Relaxed structures from a DFT study of these cases:
- a 2-atom Mg cluster on bare β-Mo2N(001)
- a single Mg adatom on bare β-Mo2N(001)
- a 3-atom Mg cluster on bare β-Mo2N(001)
- a 4-atom Mg cluster on bare β-Mo2N(001)
- a 5-atom Mg cluster on bare β-Mo2N(001)
- a 6-atom Mg cluster on bare β-Mo2N(001)

They can include metastable forms and reference structures, such as a clean host or a free molecule. Learned potentials proposed many of the starting structures, and made any amorphous part.

A slab (Mg3Mo64N32), relaxed in PBEsol with the first 48 atoms held:
99
Lattice="12.0144 0 0 0 12.0144 0 0 0 24.9" pbc="T T F"
Mo 3.004 0 2
Mo 9.011 0 2
Mo 0 3.004 2
Mo 6.007 3.004 2
Mo 3.004 6.007 2
Mo 9.011 6.007 2
Mo 0 9.011 2
Mo 6.007 9.011 2
N 4.505 1.502 2.11
N 10.513 1.502 2.11
N 1.502 4.505 2.11
N 7.509 4.505 2.11
N 4.505 7.509 2.11
N 10.513 7.509 2.11
N 1.502 10.513 2.11
N 7.509 10.513 2.11
Mo 0 0 2.221
Mo 6.007 0 2.221
Mo 3.004 3.004 2.221
Mo 9.011 3.004 2.221
Mo 0 6.007 2.221
Mo 6.007 6.007 2.221
Mo 3.004 9.011 2.221
Mo 9.011 9.011 2.221
Mo 1.502 1.502 3.975
Mo 7.509 1.502 3.975
Mo 4.505 4.505 3.975
Mo 10.513 4.505 3.975
Mo 1.502 7.509 3.975
Mo 7.509 7.509 3.975
Mo 4.505 10.513 3.975
Mo 10.513 10.513 3.975
N 3.004 0 4.085
N 9.011 0 4.085
N 0 3.004 4.085
N 6.007 3.004 4.085
N 3.004 6.007 4.085
N 9.011 6.007 4.085
N 0 9.011 4.085
N 6.007 9.011 4.085
Mo 4.505 1.502 4.196
Mo 10.513 1.502 4.196
Mo 1.502 4.505 4.196
Mo 7.509 4.505 4.196
Mo 4.505 7.509 4.196
Mo 10.513 7.509 4.196
Mo 1.502 10.513 4.196
Mo 7.509 10.513 4.196
N 7.506 7.506 6.041
N 1.501 1.501 6.061
N 7.51 1.5 6.052
Mo 9.023 3.01 6.147
N 4.509 4.509 6.062
N 10.512 4.509 6.06
N 1.5 7.51 6.052
Mo 3.01 9.023 6.146
Mo 9.004 9.004 6.057
N 4.509 10.512 6.06
N 10.511 10.511 6.055
Mo 3.01 3.01 6.158
Mo 6.018 6.018 6.152
Mo 12.011 5.991 6.153
Mo 5.991 12.01 6.153
Mo 12 12.001 6.172
Mo 2.996 0.005 6.264
Mo 9.01 -0.001 6.265
Mo 0.005 2.996 6.264
Mo 6.006 2.995 6.268
Mo 2.995 6.007 6.268
Mo 8.996 5.993 6.274
Mo -0.001 9.011 6.265
Mo 5.993 8.995 6.274
Mo 4.505 1.513 7.946
Mo 10.517 1.502 7.939
Mo 1.514 4.504 7.946
Mo 1.501 10.519 7.938
Mo 1.509 1.508 8.03
Mo 7.508 1.496 8.02
Mo 4.482 4.482 8.029
Mo 7.532 4.507 7.989
Mo 1.495 7.509 8.02
Mo 4.507 7.532 7.988
Mo 10.524 7.509 7.994
Mo 7.509 10.524 7.994
Mo 10.581 10.582 8.048
Mo 10.503 4.506 8.057
Mo 7.453 7.453 8.068
N 9.022 9.021 8.07
Mo 4.503 10.503 8.056
N 0.031 0.031 8.348
N 5.982 0.048 8.284
N 2.995 2.994 8.332
N 9.024 2.961 8.271
N 0.05 5.982 8.284
N 5.954 5.954 8.263
N 2.959 9.024 8.269
Mg 9.014 6.044 9.982
Mg 6.039 9.01 9.981
Mg 9.127 9.128 10.168

A slab (Mg3Mo64N32), relaxed in PBEsol with the first 48 atoms held:
99
Lattice="12.0144 0 0 0 12.0144 0 0 0 24.9" pbc="T T F"
Mo 3.004 0 2
Mo 9.011 0 2
Mo 0 3.004 2
Mo 6.007 3.004 2
Mo 3.004 6.007 2
Mo 9.011 6.007 2
Mo 0 9.011 2
Mo 6.007 9.011 2
N 4.505 1.502 2.11
N 10.513 1.502 2.11
N 1.502 4.505 2.11
N 7.509 4.505 2.11
N 4.505 7.509 2.11
N 10.513 7.509 2.11
N 1.502 10.513 2.11
N 7.509 10.513 2.11
Mo 0 0 2.221
Mo 6.007 0 2.221
Mo 3.004 3.004 2.221
Mo 9.011 3.004 2.221
Mo 0 6.007 2.221
Mo 6.007 6.007 2.221
Mo 3.004 9.011 2.221
Mo 9.011 9.011 2.221
Mo 1.502 1.502 3.975
Mo 7.509 1.502 3.975
Mo 4.505 4.505 3.975
Mo 10.513 4.505 3.975
Mo 1.502 7.509 3.975
Mo 7.509 7.509 3.975
Mo 4.505 10.513 3.975
Mo 10.513 10.513 3.975
N 3.004 0 4.085
N 9.011 0 4.085
N 0 3.004 4.085
N 6.007 3.004 4.085
N 3.004 6.007 4.085
N 9.011 6.007 4.085
N 0 9.011 4.085
N 6.007 9.011 4.085
Mo 4.505 1.502 4.196
Mo 10.513 1.502 4.196
Mo 1.502 4.505 4.196
Mo 7.509 4.505 4.196
Mo 4.505 7.509 4.196
Mo 10.513 7.509 4.196
Mo 1.502 10.513 4.196
Mo 7.509 10.513 4.196
N 10.51 4.497 6.045
Mo 12.011 6 6.046
Mo 6.02 0.004 6.144
N 1.497 1.505 6.059
N 7.516 1.501 6.059
N 4.498 4.511 6.056
N 1.505 7.506 6.057
N 7.505 7.513 6.057
Mo 9.014 9.017 6.145
N 4.509 10.507 6.06
N 10.511 10.518 6.053
Mo 0.013 12.006 6.134
Mo 2.991 2.997 6.157
Mo 9.005 3.013 6.16
Mo 5.999 6.016 6.161
Mo 3.002 8.994 6.174
Mo 5.997 3.012 6.264
Mo 11.994 2.993 6.269
Mo 3.001 6.008 6.27
Mo 8.999 6.004 6.259
Mo 0.011 9.007 6.259
Mo 6.012 9.017 6.274
Mo 3.007 12.004 6.263
Mo 8.996 11.997 6.277
Mo 4.507 1.5 7.942
Mo 7.48 4.523 7.945
Mo 4.514 7.507 7.943
Mo 1.522 10.509 7.942
Mo 1.514 1.509 8.047
Mo 10.53 1.499 7.998
Mo 1.485 4.49 7.991
Mo 4.513 4.501 8.027
Mo 7.519 7.495 8.026
Mo 10.516 7.52 7.96
Mo 4.489 10.518 8.031
Mo 10.511 10.473 8.041
Mo 7.539 10.55 7.993
Mo 7.477 1.506 8.05
Mo 10.447 4.485 8.053
N 12.012 6.02 8.065
Mo 1.551 7.572 8.055
N 0.05 11.959 8.227
N 3.044 2.995 8.287
N 8.934 3.036 8.273
N 5.992 6.021 8.325
N 8.996 8.991 8.273
N 5.973 12.012 8.277
N 3.038 9.017 8.352
Mg 9.13 0.123 9.982
Mg 11.896 2.954 9.989
Mg 11.977 6.084 10.16

A slab (Mg3Mo64N32, net moment 0.7 μB), relaxed in r2SCAN+rVV10 with the first 48 atoms held:
99
Lattice="12.0144 0 0 0 12.0144 0 0 0 24.9" pbc="T T F"
Mo 3.004 0 2
Mo 9.011 0 2
Mo 0 3.004 2
Mo 6.007 3.004 2
Mo 3.004 6.007 2
Mo 9.011 6.007 2
Mo 0 9.011 2
Mo 6.007 9.011 2
N 4.505 1.502 2.11
N 10.513 1.502 2.11
N 1.502 4.505 2.11
N 7.509 4.505 2.11
N 4.505 7.509 2.11
N 10.513 7.509 2.11
N 1.502 10.513 2.11
N 7.509 10.513 2.11
Mo 0 0 2.221
Mo 6.007 0 2.221
Mo 3.004 3.004 2.221
Mo 9.011 3.004 2.221
Mo 0 6.007 2.221
Mo 6.007 6.007 2.221
Mo 3.004 9.011 2.221
Mo 9.011 9.011 2.221
Mo 1.502 1.502 3.975
Mo 7.509 1.502 3.975
Mo 4.505 4.505 3.975
Mo 10.513 4.505 3.975
Mo 1.502 7.509 3.975
Mo 7.509 7.509 3.975
Mo 4.505 10.513 3.975
Mo 10.513 10.513 3.975
N 3.004 0 4.085
N 9.011 0 4.085
N 0 3.004 4.085
N 6.007 3.004 4.085
N 3.004 6.007 4.085
N 9.011 6.007 4.085
N 0 9.011 4.085
N 6.007 9.011 4.085
Mo 4.505 1.502 4.196
Mo 10.513 1.502 4.196
Mo 1.502 4.505 4.196
Mo 7.509 4.505 4.196
Mo 4.505 7.509 4.196
Mo 10.513 7.509 4.196
Mo 1.502 10.513 4.196
Mo 7.509 10.513 4.196
Mo 9.003 9.003 6.05
N 1.496 1.496 6.078
N 7.507 1.498 6.063
N 4.51 4.51 6.077
N 10.51 4.506 6.075
N 1.498 7.507 6.063
N 7.509 7.509 6.054
N 4.506 10.51 6.075
N 10.505 10.505 6.073
Mo 3.01 3.01 6.178
Mo 9.024 3.009 6.158
Mo 6.021 6.021 6.167
Mo 12.009 5.989 6.164
Mo 3.009 9.024 6.158
Mo 5.989 12.009 6.164
Mo 11.996 11.996 6.194
Mo 2.993 0.006 6.297
Mo 0.006 2.994 6.297
Mo 6.005 2.993 6.298
Mo 2.993 6.005 6.298
Mo 8.994 5.99 6.308
Mo 5.99 8.994 6.308
Mo 12.012 9.01 6.297
Mo 9.01 12.012 6.297
Mo 4.501 1.512 7.966
Mo 7.508 1.492 8.046
Mo 10.519 1.502 7.959
Mo 1.512 4.501 7.966
Mo 7.534 4.507 8.025
Mo 1.491 7.508 8.047
Mo 4.507 7.534 8.025
Mo 10.522 7.507 8.02
Mo 1.502 10.519 7.959
Mo 7.507 10.522 8.02
Mo 1.509 1.509 8.062
Mo 4.475 4.474 8.058
Mo 10.5 4.509 8.089
Mo 7.445 7.446 8.102
N 9.021 9.021 8.07
Mo 4.508 10.499 8.089
Mo 10.593 10.594 8.085
N 5.977 0.053 8.314
N 9.026 2.952 8.298
N 5.941 5.941 8.294
N 0.053 5.977 8.314
N 2.952 9.026 8.298
N 0.04 0.04 8.403
N 2.99 2.99 8.383
Mg 9.005 6.043 10.031
Mg 6.043 9.005 10.031
Mg 9.119 9.119 10.17

A slab (Mg3Mo64N32), relaxed in RPBE with the first 48 atoms held:
99
Lattice="12.0144 0 0 0 12.0144 0 0 0 24.9" pbc="T T F"
Mo 3.004 0 2
Mo 9.011 0 2
Mo 0 3.004 2
Mo 6.007 3.004 2
Mo 3.004 6.007 2
Mo 9.011 6.007 2
Mo 0 9.011 2
Mo 6.007 9.011 2
N 4.505 1.502 2.11
N 10.513 1.502 2.11
N 1.502 4.505 2.11
N 7.509 4.505 2.11
N 4.505 7.509 2.11
N 10.513 7.509 2.11
N 1.502 10.513 2.11
N 7.509 10.513 2.11
Mo 0 0 2.221
Mo 6.007 0 2.221
Mo 3.004 3.004 2.221
Mo 9.011 3.004 2.221
Mo 0 6.007 2.221
Mo 6.007 6.007 2.221
Mo 3.004 9.011 2.221
Mo 9.011 9.011 2.221
Mo 1.502 1.502 3.975
Mo 7.509 1.502 3.975
Mo 4.505 4.505 3.975
Mo 10.513 4.505 3.975
Mo 1.502 7.509 3.975
Mo 7.509 7.509 3.975
Mo 4.505 10.513 3.975
Mo 10.513 10.513 3.975
N 3.004 0 4.085
N 9.011 0 4.085
N 0 3.004 4.085
N 6.007 3.004 4.085
N 3.004 6.007 4.085
N 9.011 6.007 4.085
N 0 9.011 4.085
N 6.007 9.011 4.085
Mo 4.505 1.502 4.196
Mo 10.513 1.502 4.196
Mo 1.502 4.505 4.196
Mo 7.509 4.505 4.196
Mo 4.505 7.509 4.196
Mo 10.513 7.509 4.196
Mo 1.502 10.513 4.196
Mo 7.509 10.513 4.196
N 1.498 1.498 6.13
N 7.508 1.5 6.117
N 4.51 4.51 6.13
N 10.511 4.509 6.13
N 1.5 7.508 6.117
N 7.506 7.506 6.101
N 4.509 10.511 6.13
N 10.509 10.509 6.119
Mo 3.008 3.008 6.247
Mo 9.023 3.011 6.238
Mo 6.021 6.021 6.246
Mo 12.008 5.99 6.246
Mo 3.011 9.023 6.238
Mo 9.003 9.003 6.159
Mo 5.99 12.008 6.246
Mo 12.012 9.007 6.35
Mo 9.007 12.012 6.35
Mo 11.998 11.998 6.259
Mo 2.995 0.004 6.351
Mo 0.004 2.996 6.351
Mo 6.005 2.995 6.351
Mo 2.995 6.004 6.351
Mo 8.997 5.994 6.364
Mo 5.994 8.997 6.364
Mo 1.508 1.508 8.138
Mo 4.502 1.514 8.065
Mo 7.507 1.495 8.123
Mo 10.519 1.5 8.056
Mo 1.514 4.502 8.066
Mo 4.48 4.479 8.134
Mo 7.535 4.51 8.113
Mo 1.495 7.507 8.123
Mo 4.51 7.535 8.113
Mo 10.527 7.507 8.122
Mo 1.5 10.519 8.056
Mo 7.507 10.527 8.121
Mo 10.496 4.509 8.17
Mo 7.453 7.453 8.178
N 9.021 9.021 8.208
Mo 4.509 10.496 8.17
Mo 10.581 10.581 8.156
N 5.979 0.051 8.438
N 9.024 2.953 8.418
N 5.949 5.949 8.409
N 0.051 5.979 8.438
N 2.953 9.023 8.418
N 0.034 0.033 8.503
N 2.993 2.993 8.492
Mg 9.009 6.052 10.191
Mg 6.052 9.009 10.191
Mg 9.143 9.143 10.352

A slab (Mg4Mo64N32), relaxed in PBEsol with the first 48 atoms held:
100
Lattice="12.0144 0 0 0 12.0144 0 0 0 24.9" pbc="T T F"
Mo 3.004 0 2
Mo 9.011 0 2
Mo 0 3.004 2
Mo 6.007 3.004 2
Mo 3.004 6.007 2
Mo 9.011 6.007 2
Mo 0 9.011 2
Mo 6.007 9.011 2
N 4.505 1.502 2.11
N 10.513 1.502 2.11
N 1.502 4.505 2.11
N 7.509 4.505 2.11
N 4.505 7.509 2.11
N 10.513 7.509 2.11
N 1.502 10.513 2.11
N 7.509 10.513 2.11
Mo 0 0 2.221
Mo 6.007 0 2.221
Mo 3.004 3.004 2.221
Mo 9.011 3.004 2.221
Mo 0 6.007 2.221
Mo 6.007 6.007 2.221
Mo 3.004 9.011 2.221
Mo 9.011 9.011 2.221
Mo 1.502 1.502 3.975
Mo 7.509 1.502 3.975
Mo 4.505 4.505 3.975
Mo 10.513 4.505 3.975
Mo 1.502 7.509 3.975
Mo 7.509 7.509 3.975
Mo 4.505 10.513 3.975
Mo 10.513 10.513 3.975
N 3.004 0 4.085
N 9.011 0 4.085
N 0 3.004 4.085
N 6.007 3.004 4.085
N 3.004 6.007 4.085
N 9.011 6.007 4.085
N 0 9.011 4.085
N 6.007 9.011 4.085
Mo 4.505 1.502 4.196
Mo 10.513 1.502 4.196
Mo 1.502 4.505 4.196
Mo 7.509 4.505 4.196
Mo 4.505 7.509 4.196
Mo 10.513 7.509 4.196
Mo 1.502 10.513 4.196
Mo 7.509 10.513 4.196
Mo 6.013 6.001 6.035
Mo 2.997 9.017 6.035
Mo 12.008 0.006 6.144
N 1.503 1.508 6.059
N 7.508 1.496 6.058
Mo 9.017 2.997 6.144
N 4.503 4.508 6.051
N 10.519 4.507 6.059
N 1.505 7.506 6.051
N 7.506 7.512 6.051
N 4.508 10.51 6.051
N 10.506 10.511 6.058
Mo 3.02 3.023 6.17
Mo 0.019 6.024 6.17
Mo 8.992 8.994 6.17
Mo 5.99 11.995 6.17
Mo 3.013 0.011 6.261
Mo 9.016 0.005 6.27
Mo 5.997 2.992 6.261
Mo 12.009 2.998 6.27
Mo 2.98 5.983 6.279
Mo 9.022 6.017 6.261
Mo 6.031 9.034 6.279
Mo 12.003 9.001 6.261
Mo 10.513 1.502 7.942
Mo 7.53 4.485 7.949
Mo 10.513 7.509 7.95
Mo 1.481 10.533 7.949
Mo 1.496 1.472 8.024
Mo 4.505 1.502 7.95
Mo 7.515 1.532 8.024
Mo 1.514 4.517 7.989
Mo 10.482 4.499 8.024
N 6.042 5.972 8.045
Mo 4.505 7.509 7.984
N 2.969 9.046 8.045
Mo 7.497 10.501 7.989
Mo 10.543 10.518 8.024
Mo 4.452 4.439 8.075
Mo 1.435 7.456 8.075
Mo 7.575 7.562 8.074
Mo 4.559 10.579 8.075
N 11.992 0.022 8.317
N 6.033 0.057 8.314
N 2.978 2.946 8.314
N 9.033 2.982 8.317
N 11.957 5.981 8.314
N 9.068 9.036 8.314
Mg 3.051 6.055 9.988
Mg 5.96 8.963 9.988
Mg 6.166 5.848 10.147
Mg 2.845 9.169 10.147

A slab (Mg4Mo64N32), relaxed in PBEsol with the first 48 atoms held:
100
Lattice="12.0144 0 0 0 12.0144 0 0 0 24.9" pbc="T T F"
Mo 3.004 0 2
Mo 9.011 0 2
Mo 0 3.004 2
Mo 6.007 3.004 2
Mo 3.004 6.007 2
Mo 9.011 6.007 2
Mo 0 9.011 2
Mo 6.007 9.011 2
N 4.505 1.502 2.11
N 10.513 1.502 2.11
N 1.502 4.505 2.11
N 7.509 4.505 2.11
N 4.505 7.509 2.11
N 10.513 7.509 2.11
N 1.502 10.513 2.11
N 7.509 10.513 2.11
Mo 0 0 2.221
Mo 6.007 0 2.221
Mo 3.004 3.004 2.221
Mo 9.011 3.004 2.221
Mo 0 6.007 2.221
Mo 6.007 6.007 2.221
Mo 3.004 9.011 2.221
Mo 9.011 9.011 2.221
Mo 1.502 1.502 3.975
Mo 7.509 1.502 3.975
Mo 4.505 4.505 3.975
Mo 10.513 4.505 3.975
Mo 1.502 7.509 3.975
Mo 7.509 7.509 3.975
Mo 4.505 10.513 3.975
Mo 10.513 10.513 3.975
N 3.004 0 4.085
N 9.011 0 4.085
N 0 3.004 4.085
N 6.007 3.004 4.085
N 3.004 6.007 4.085
N 9.011 6.007 4.085
N 0 9.011 4.085
N 6.007 9.011 4.085
Mo 4.505 1.502 4.196
Mo 10.513 1.502 4.196
Mo 1.502 4.505 4.196
Mo 7.509 4.505 4.196
Mo 4.505 7.509 4.196
Mo 10.513 7.509 4.196
Mo 1.502 10.513 4.196
Mo 7.509 10.513 4.196
Mo 6.014 0.003 6.057
N 1.501 1.503 6.058
N 7.513 1.499 6.052
N 4.502 4.507 6.064
N 10.51 4.502 6.063
N 1.506 7.508 6.063
N 7.51 7.514 6.063
N 4.505 10.512 6.06
N 10.507 10.516 6.051
Mo 12.009 12.01 6.053
Mo 2.988 2.996 6.17
Mo 8.997 2.991 6.165
Mo 0.001 6.004 6.161
Mo 6.006 6.012 6.162
Mo 3.018 9.019 6.17
Mo 9.024 9.026 6.166
Mo 3.003 0 6.272
Mo 9.011 0.001 6.272
Mo 0.014 3.011 6.268
Mo 6.009 3.011 6.264
Mo 3.004 6.007 6.276
Mo 9.011 6.008 6.27
Mo -0.001 9.005 6.264
Mo 5.997 9.008 6.269
Mo 1.492 4.516 7.944
Mo 7.499 4.527 7.942
Mo 4.515 7.499 7.944
Mo 10.523 7.49 7.942
Mo 4.5 1.502 7.97
Mo 10.511 1.495 7.984
Mo 4.514 4.492 8.031
Mo 10.523 4.511 8.03
Mo 1.493 7.524 8.031
Mo 7.5 7.503 8.03
Mo 1.504 10.512 7.971
Mo 7.508 10.515 7.988
N 5.999 0.009 8.075
Mo 1.565 1.548 8.055
Mo 7.555 1.57 8.064
Mo 10.468 10.45 8.062
Mo 4.442 10.467 8.056
N 0.009 12.008 8.07
N 3.007 3.042 8.336
N 9.017 3.074 8.309
N 0.008 6.01 8.331
N 5.998 6.005 8.332
N 9.006 8.943 8.311
N 3 8.973 8.337
Mg 8.999 0.005 10.006
Mg 5.948 0.074 10.175
Mg 0.048 11.957 10.179
Mg 10.051 11.834 12.851

A slab (Mg4Mo64N32, net moment 0.3 μB), relaxed in r2SCAN+rVV10 with the first 48 atoms held:
100
Lattice="12.0144 0 0 0 12.0144 0 0 0 24.9" pbc="T T F"
Mo 3.004 0 2
Mo 9.011 0 2
Mo 0 3.004 2
Mo 6.007 3.004 2
Mo 3.004 6.007 2
Mo 9.011 6.007 2
Mo 0 9.011 2
Mo 6.007 9.011 2
N 4.505 1.502 2.11
N 10.513 1.502 2.11
N 1.502 4.505 2.11
N 7.509 4.505 2.11
N 4.505 7.509 2.11
N 10.513 7.509 2.11
N 1.502 10.513 2.11
N 7.509 10.513 2.11
Mo 0 0 2.221
Mo 6.007 0 2.221
Mo 3.004 3.004 2.221
Mo 9.011 3.004 2.221
Mo 0 6.007 2.221
Mo 6.007 6.007 2.221
Mo 3.004 9.011 2.221
Mo 9.011 9.011 2.221
Mo 1.502 1.502 3.975
Mo 7.509 1.502 3.975
Mo 4.505 4.505 3.975
Mo 10.513 4.505 3.975
Mo 1.502 7.509 3.975
Mo 7.509 7.509 3.975
Mo 4.505 10.513 3.975
Mo 10.513 10.513 3.975
N 3.004 0 4.085
N 9.011 0 4.085
N 0 3.004 4.085
N 6.007 3.004 4.085
N 3.004 6.007 4.085
N 9.011 6.007 4.085
N 0 9.011 4.085
N 6.007 9.011 4.085
Mo 4.505 1.502 4.196
Mo 10.513 1.502 4.196
Mo 1.502 4.505 4.196
Mo 7.509 4.505 4.196
Mo 4.505 7.509 4.196
Mo 10.513 7.509 4.196
Mo 1.502 10.513 4.196
Mo 7.509 10.513 4.196
Mo 6.012 6.001 6.017
Mo 2.997 9.016 6.017
N 1.504 1.511 6.073
N 7.503 1.489 6.073
N 4.506 4.511 6.069
N 10.522 4.508 6.073
N 1.508 7.509 6.068
N 7.5 7.505 6.069
N 4.502 10.503 6.069
N 10.5 10.507 6.073
Mo 12.007 0.006 6.159
Mo 3.023 3.029 6.194
Mo 9.017 2.996 6.159
Mo 0.026 6.027 6.194
Mo 8.983 8.991 6.193
Mo 5.987 11.986 6.193
Mo 3.01 0.009 6.291
Mo 9.018 0.007 6.301
Mo 5.998 2.991 6.29
Mo 12.007 2.995 6.302
Mo 2.974 5.978 6.315
Mo 9.02 6.013 6.291
Mo 6.032 9.036 6.315
Mo 12.002 9.001 6.29
Mo 4.505 1.501 7.969
Mo 10.512 1.501 7.963
Mo 1.516 4.519 8.026
Mo 7.528 4.486 7.966
N 6.043 5.97 8.036
Mo 4.505 7.508 8.009
Mo 10.512 7.508 7.969
N 2.966 9.047 8.037
Mo 1.482 10.532 7.966
Mo 7.496 10.5 8.026
Mo 1.494 1.463 8.052
Mo 7.515 1.543 8.052
Mo 4.437 4.424 8.112
Mo 10.474 4.497 8.052
Mo 1.421 7.44 8.112
Mo 7.589 7.578 8.112
Mo 10.554 10.519 8.052
Mo 4.575 10.593 8.112
N 11.991 0.024 8.36
N 6.045 0.073 8.362
N 2.966 2.93 8.363
N 9.035 2.98 8.36
N 11.941 5.969 8.362
N 9.084 9.048 8.363
Mg 3.059 6.063 10.034
Mg 5.951 8.954 10.033
Mg 6.149 5.866 10.138
Mg 2.861 9.154 10.139

A slab (Mg4Mo64N32), relaxed in RPBE with the first 48 atoms held:
100
Lattice="12.0144 0 0 0 12.0144 0 0 0 24.9" pbc="T T F"
Mo 3.004 0 2
Mo 9.011 0 2
Mo 0 3.004 2
Mo 6.007 3.004 2
Mo 3.004 6.007 2
Mo 9.011 6.007 2
Mo 0 9.011 2
Mo 6.007 9.011 2
N 4.505 1.502 2.11
N 10.513 1.502 2.11
N 1.502 4.505 2.11
N 7.509 4.505 2.11
N 4.505 7.509 2.11
N 10.513 7.509 2.11
N 1.502 10.513 2.11
N 7.509 10.513 2.11
Mo 0 0 2.221
Mo 6.007 0 2.221
Mo 3.004 3.004 2.221
Mo 9.011 3.004 2.221
Mo 0 6.007 2.221
Mo 6.007 6.007 2.221
Mo 3.004 9.011 2.221
Mo 9.011 9.011 2.221
Mo 1.502 1.502 3.975
Mo 7.509 1.502 3.975
Mo 4.505 4.505 3.975
Mo 10.513 4.505 3.975
Mo 1.502 7.509 3.975
Mo 7.509 7.509 3.975
Mo 4.505 10.513 3.975
Mo 10.513 10.513 3.975
N 3.004 0 4.085
N 9.011 0 4.085
N 0 3.004 4.085
N 6.007 3.004 4.085
N 3.004 6.007 4.085
N 9.011 6.007 4.085
N 0 9.011 4.085
N 6.007 9.011 4.085
Mo 4.505 1.502 4.196
Mo 10.513 1.502 4.196
Mo 1.502 4.505 4.196
Mo 7.509 4.505 4.196
Mo 4.505 7.509 4.196
Mo 10.513 7.509 4.196
Mo 1.502 10.513 4.196
Mo 7.509 10.513 4.196
N 1.506 1.51 6.126
N 7.505 1.494 6.126
N 4.504 4.508 6.113
N 10.521 4.509 6.126
Mo 6.015 5.999 6.131
N 1.504 7.507 6.113
N 7.507 7.511 6.113
Mo 2.995 9.019 6.131
N 4.507 10.511 6.113
N 10.505 10.509 6.126
Mo 12.008 0.006 6.233
Mo 9.017 2.997 6.233
Mo 3.011 0.011 6.347
Mo 3.022 3.026 6.263
Mo 6 2.993 6.347
Mo 0.022 6.026 6.263
Mo 9.022 6.014 6.346
Mo 8.988 8.992 6.263
Mo 12.004 9.004 6.346
Mo 5.989 11.992 6.263
Mo 9.014 0.004 6.352
Mo 12.011 3 6.352
Mo 2.982 5.986 6.367
Mo 6.029 9.032 6.367
Mo 1.491 1.472 8.129
Mo 4.505 1.502 8.068
Mo 7.519 1.532 8.129
Mo 10.513 1.502 8.06
Mo 1.517 4.52 8.113
Mo 7.534 4.481 8.07
Mo 10.483 4.495 8.129
Mo 4.505 7.509 8.098
Mo 10.513 7.509 8.067
Mo 1.477 10.537 8.071
Mo 7.494 10.498 8.113
Mo 10.543 10.523 8.129
Mo 4.45 4.448 8.186
N 6.041 5.973 8.179
Mo 1.444 7.453 8.186
Mo 7.566 7.565 8.185
N 2.97 9.045 8.179
Mo 4.561 10.57 8.186
N 11.99 0.024 8.479
N 6.035 0.06 8.463
N 2.975 2.943 8.463
N 9.035 2.979 8.479
N 11.954 5.979 8.463
N 9.071 9.039 8.463
Mg 3.066 6.069 10.199
Mg 5.945 8.949 10.199
Mg 6.19 5.825 10.333
Mg 2.821 9.194 10.333

A slab (Mg4Mo64N32, net moment 0.1 μB), relaxed in r2SCAN+rVV10 with the first 48 atoms held:
100
Lattice="12.0144 0 0 0 12.0144 0 0 0 24.9" pbc="T T F"
Mo 3.004 0 2
Mo 9.011 0 2
Mo 0 3.004 2
Mo 6.007 3.004 2
Mo 3.004 6.007 2
Mo 9.011 6.007 2
Mo 0 9.011 2
Mo 6.007 9.011 2
N 4.505 1.502 2.11
N 10.513 1.502 2.11
N 1.502 4.505 2.11
N 7.509 4.505 2.11
N 4.505 7.509 2.11
N 10.513 7.509 2.11
N 1.502 10.513 2.11
N 7.509 10.513 2.11
Mo 0 0 2.221
Mo 6.007 0 2.221
Mo 3.004 3.004 2.221
Mo 9.011 3.004 2.221
Mo 0 6.007 2.221
Mo 6.007 6.007 2.221
Mo 3.004 9.011 2.221
Mo 9.011 9.011 2.221
Mo 1.502 1.502 3.975
Mo 7.509 1.502 3.975
Mo 4.505 4.505 3.975
Mo 10.513 4.505 3.975
Mo 1.502 7.509 3.975
Mo 7.509 7.509 3.975
Mo 4.505 10.513 3.975
Mo 10.513 10.513 3.975
N 3.004 0 4.085
N 9.011 0 4.085
N 0 3.004 4.085
N 6.007 3.004 4.085
N 3.004 6.007 4.085
N 9.011 6.007 4.085
N 0 9.011 4.085
N 6.007 9.011 4.085
Mo 4.505 1.502 4.196
Mo 10.513 1.502 4.196
Mo 1.502 4.505 4.196
Mo 7.509 4.505 4.196
Mo 4.505 7.509 4.196
Mo 10.513 7.509 4.196
Mo 1.502 10.513 4.196
Mo 7.509 10.513 4.196
Mo 12.007 12.009 6.047
Mo 6.014 0.001 6.053
N 1.496 1.498 6.075
N 7.508 1.494 6.067
N 4.499 4.504 6.079
N 10.506 4.498 6.078
N 1.506 7.507 6.078
N 7.511 7.515 6.078
N 4.508 10.513 6.076
N 10.509 10.518 6.065
Mo 2.985 2.992 6.19
Mo 8.993 2.987 6.183
Mo 0 6.001 6.181
Mo 6.006 6.013 6.183
Mo 3.02 9.021 6.19
Mo 9.025 9.029 6.184
Mo 9.01 0 6.305
Mo 0.013 3.01 6.301
Mo 6.005 3.01 6.297
Mo 3.002 6.006 6.308
Mo 9.01 6.007 6.301
Mo 0.002 9.004 6.296
Mo 5.995 9.006 6.302
Mo 3.002 12.013 6.306
Mo 4.5 1.502 7.995
Mo 10.509 1.495 8.011
Mo 1.491 4.518 7.967
Mo 7.499 4.528 7.965
Mo 4.514 7.497 7.967
Mo 10.522 7.487 7.965
Mo 1.502 10.512 7.997
Mo 7.51 10.513 8.016
N 6.002 0.009 8.075
Mo 1.576 1.557 8.089
Mo 7.566 1.579 8.098
Mo 4.516 4.49 8.062
Mo 10.527 4.517 8.06
Mo 1.49 7.525 8.062
Mo 7.496 7.497 8.06
Mo 10.458 10.44 8.096
Mo 4.431 10.457 8.089
N 0.005 12.007 8.067
N 9.023 3.09 8.348
N 3.011 3.052 8.384
N 0.011 6.013 8.378
N 5.995 6.003 8.379
N 9.001 8.927 8.351
N 2.995 8.964 8.383
Mg 9.002 0.006 10.056
Mg 5.958 0.068 10.176
Mg 0.037 11.962 10.178
Mg 10.068 11.791 12.903
